Simulation summary

compound  space group  case  theory  remark  result
polar orthorhombic (Pca21) Hf0.5Zr0.5O2 with Cd on 3.12% of the cation sites and compensating vacancies on 1.56% of the O sites  -  stress-free, one quasi-random Zr16Hf15CdO63 cell, uniform polarization reversal through the tetragonal structure  r2SCAN+rVV10  not checked against measurements  switching barrier 49.5 meV per formula unit; energy of the reversed state relative to the start, with the dopants left in place 13.1 meV per formula unit; spontaneous polarization (half the charge switched along c) 49.4 μC/cm²
H interstitial in amorphous In-Zn-O (In:Zn = 1:1)  -  162-atom sample no. 7, Fermi level at the conduction band minimum, against ½H2  DD-PBE0  a learned potential made the glass; the activation energy is too high, to judge by measurements  lowest formation energy plus long-range migration barrier (charge +1) 0.05 eV
Yb-doped antipolar orthorhombic Pbca HfO2 with 18.8% Yb on the cation sites and 4.69% charge-compensating O vacancies on the O sites  -  stress-free, one quasi-random Hf26Yb6O61 cell  r2SCAN+rVV10  the antipolar phase is strongly distorted  effective coordination number of Yb 6.6; mean bond length of Yb 2.265 Å; effective coordination number of Hf 6.6; mean bond length of Hf 2.124 Å; effective coordination number of O 3.4; mean bond length of O 2.143 Å
low-density a-InGaZnO4 (ρ = 5.53 g/cm³)  -  H atom (neighbours Zn at 1.75 Å (which has 2 O), In at 1.80 Å (5 O); nearest O at 2.67 and 2.70 Å) at an O vacancy holding one H (charge -1; as H on metal; the missing O was bonded to 2 In, 1 Ga and 1 Zn; nearest metals Zn at 1.6 Å, In at 2.0 Å, In at 2.7 Å, Ga at 3.3 Å and Zn at 3.4 Å)  LAK on r2SCAN geometries  such values missed their lab check, which had only other elements; a learned potential made the glass; metals trap two of the electrons, and in HSE06 such forms are almost never as stable as charge +1; includes a lasting rearrangement of the glass  quadrupole coupling C_Q of ²H 0.061 MHz; field-gradient asymmetry η 0.32
lanthanum oxide  P-3m1, trigonal  A-type structure, in tension along [0001], other stresses relaxed  DFT (r2SCAN)  -  transverse strain (along [2-1-10], at 1% tensile strain) -0.2 %; transverse strain (along [2-1-10], at 2.5% tensile strain) -0.6 %; transverse strain (along [2-1-10], at 5% tensile strain) -1.2 %; transverse strain (along [2-1-10], at 7.5% tensile strain) -1.7 %; transverse strain (along [2-1-10], at 10% tensile strain) -2.2 %; transverse strain (along [2-1-10], at 12.5% tensile strain) -2.6 %
amorphous SiO2 with 4.1 OH/nm²  -  bis(diethylamino)silane adsorbed on a full inhibitor layer of (dimethylamino)trimethylsilane (bound by SiMe3(NMe2) + H* → SiC3H9* + C2H7N; 2.8 per nm²), less one molecule per cell,, 1.45 nm² cell, gas at 10 Pa  transition-state theory on r2SCAN+rVV10  not checked against measurements; one patch of a glass that a learned potential made; the slab has a lower form; with estimated vibrations  log10 of the equilibrium fractional coverage by the intact molecule, ignoring reactions (250 °C) -8.8
L10 PtZn  P4/mmm  (110) top surface, current along [001], single crystal with fully diffuse surfaces  r2SCAN + a Boltzmann size-effect model  not checked against measurements; its bulk resistivity comes from a calculation that missed its lab check  thin-film resistivity at 295 K (5 nm thick) 7.41 μΩ cm; thin-film resistivity at 295 K (10 nm thick) 5.32 μΩ cm; thin-film resistivity at 295 K (20 nm thick) 4.04 μΩ cm
cubic Y2O3  Ia-3  vacancy of Y, charge -2, spin 1/2, on the Y site with 6 O at a mean 2.28 Å, about C1 symmetry, nucleus: O with 4 Y at 2.26 to 2.33 Å, 2.79 Å from the atom with the most spin  r2SCAN on HSE06 geometries  this charge is never the stable one; in a test radical the isotropic part was over 25% off the all-electron value  isotropic ¹⁷O hyperfine coupling a -9.63 MHz; axial ¹⁷O hyperfine coupling b (A∥ = a + 2b) -10.0 MHz